Simulation summary

HSE06 gives N on O's site near the interface of amorphous HfO2 on amorphous InGaZn4O7 (5.5 Å into the amorphous HfO2 from interface 2, at a site bonded to 4 Hf) (remark: one site in one model; a metastable level; includes a wider rearrangement of the stack; not converged with the cell's size; this method missed its lab check) an Et − Ev (+3/+2), a-InGaZn4O7 of 2.38 eV, a trap depth below the conduction band of amorphous InGaZn4O7, +3/+2 transition of 0.09 eV, an Et − Ev (+3/+2), a-HfO2 of 2.24 eV and a trap depth below the conduction band of amorphous HfO2, +3/+2 transition of 3.31 eV.